Q: What does DD-PBE0 on HSE06 geometries give for a vacancy of Ga in zinc-blende GaAs (space group F-43m) (charge -1, spin 1, about C3v symmetry, nucleus: Ga with 4 As at 2.44 to 2.47 Å, 2.44 Å from the atom with the most spin, mean of 3 alike) (remark: probably depends on the cell's size)?
A: The net spin within the atom's Voronoi cell is 0.010 electrons.

Q: What does DFT-HSE06 give for an yttrium-site vacancy in bixbyite Y2O3 (charge -2, spin 1/2, on the Y site with 6 O at a mean 2.28 Å, about C1 symmetry, nucleus: Y with 6 O at 2.24 to 2.30 Å, 4.37 Å from the atom with the most spin) (remark: this charge is never the stable one)?
A: The net spin within the atom's Voronoi cell is 0.001 electrons and the PAW-sphere p spin population of the atom is 0.001 electrons.

Task: estimate the PBEsol on HSE06 geometries result for substitutional magnesium in diamond cubic Si (space group Fd-3m, #227) (charge 0, spin 1, about C3v symmetry, nucleus: Si with 4 Si at 2.34 to 2.36 Å, 3.69 Å from the atom with the most spin, mean of 3 alike).
Answer: net spin within the atom's Voronoi cell 0.024 electrons

Task: estimate the DD-PBE0 on HSE06 geometries result for a vacancy–hydrogen defect pair (V_Zn–H_i) in InGaZnO4 (indium gallium zinc oxide) (space group P2/m, #10) (Ga and Zn ordered in rows, charge 0, spin 1/2, about C1 symmetry, nucleus: Ga with 4 O at 1.82 to 1.88 Å, 2.69 Å from the atom with the most spin) (remark: this charge is never the stable one).
Answer: net spin within the atom's Voronoi cell -0.003 electrons

Q: What does r²SCAN on HSE06 geometries give for substitutional fluorine in cubic diamond (C) (charge 0, spin 3/2, about C3v symmetry, nucleus: C with 4 C at 1.53 to 1.55 Å, 2.31 Å from the atom with the most spin, mean of 3 alike) (remark: a state with opposed spins is lower; not HSE06's ground state)?
A: The net spin within the atom's Voronoi cell is 0.047 electrons.

Task: estimate the PBEsol on HSE06 geometries result for gold on the hafnium site in baddeleyite-type HfO2 (charge 0, spin 1/2, about C1 symmetry, nucleus: Au with 4 O at 1.94 to 2.01 Å, part of the defect, 3.01 Å from the atom with the most spin) (remark: this charge is never the stable one).
Answer: net spin within the atom's Voronoi cell 0.021 electrons

Q: What does DD-PBE0 on HSE06 geometries give for an oxygen–vacancy defect pair (O_C–V_Si) in 4H-SiC (space group P63mc, #186) (4H polytype, charge -1, spin 1/2, on the hexagonal site of C and the quasi-cubic site of Si, about C1 symmetry, nucleus: Si with 4 C at 1.83 to 1.90 Å, 1.83 Å from the atom with the most spin)?
A: The net spin within the atom's Voronoi cell is 0.010 electrons.

Q: What does DFT-HSE06 give for a vacancy of Si next to interstitial Li in α-quartz SiO2 (space group P3221) (charge -2, spin 1/2, about C1 symmetry, nucleus: Si with 4 O at 1.60 to 1.64 Å, 1.6 Å from the atom with the most spin) (remark: HSE06, which gave the structure, may spread the hole too far)?
A: The net spin within the atom's Voronoi cell is 0.003 electrons, the PAW-sphere s spin population of the atom is -0.003 electrons, the PAW-sphere p spin population of the atom is -0.003 electrons and the N_d↑ − N_d↓ in the atom's PAW sphere is 0.006 electrons.